First-principles data

| Formula | Space group | System | Functional | Remark | Result |
|---|---|---|---|---|---|
| RhAl intermetallic | Pm-3m, #221 | Zn(Rh) defect | optB86b-vdW on r2SCAN geometries | not checked against measurements | dissolution energy of Zn with elemental bulk Zn and Rh as reference states 2.69 eV |
| NiSi | Pnma | K on Ni's site | optB86b-vdW on r2SCAN geometries | not checked against measurements | dissolution energy of K with elemental bulk K and Ni as reference states 6.85 eV |
| Ta | P4_2/mnm, #136 | S(i) defect, lowest-energy site, S coordinated by 7 Ta, relative to gas-phase S2 | PBEsol on rescaled r2SCAN geometries | not checked against measurements | E_sol (no ZPE) -1.46 eV; solution energy including r2SCAN zero-point energy -1.41 eV |
| a-GeO2 | - | one triplet O2 molecule, guest in the most stable position of one cell, its centre 3.15 Å from the nearest atom of the empty glass, nearest guest–host pair O–O at 3.05 Å | r2SCAN on r2SCAN+rVV10 geometries | not checked against measurements; a learned potential made the glass; the search can miss sites where the gas takes an electron or reacts | E_sol (vs. free gas, < 0 if bound) -0.13 eV |
| tantalum nitride (Ta2N) | P-31m, #162 | Ir(Ta) defect | PBEsol on r2SCAN geometries | not checked against measurements | dissolution energy of Ir with elemental bulk Ir and Ta as reference states 2.77 eV |
| amorphous hydrogenated silicon-rich nitride (SiN:H) with 13 atomic percent hydrogen (simulation cell Si52N56H16) | - | one HF molecule, most favorable site in one cell, center to nearest glass atom 2.06 Å before insertion, shortest contact after insertion 1.54 Å for H–N | r2SCAN+rVV10 | not checked against measurements; the glass is a bond-switching model; for the intact gas, which may also react with the glass | E_sol (vs. free gas, < 0 if bound) -0.37 eV; zero-point energy correction to the solution energy 0.06 eV |
| TiTaN2 | I41/amd | Ag on Ti's site, an ordered alloy | RPBE on r2SCAN geometries | not checked against measurements | dissolution energy of Ag with elemental bulk Ag and Ti as reference states 5.39 eV |
| additional indium atom in the amorphous Ta75Si25 matrix | - | largest-void insertion with ionic relaxation, mean of the per-site values | RPBE on r2SCAN geometries | not checked against measurements; a learned potential made the glass | E_sol (ref. bulk In) 2.67 eV |